Simulation summary

r2SCAN predicts that Te-site P next to Cd-site In in cadmium(II) telluride (trigonal C_3v center, charge q = 0) has a defect bond length d_P-In from a single-k-point calculation in the 64-site supercell of 2.521 Å and a total spin magnetic moment of 0 Bohr magnetons.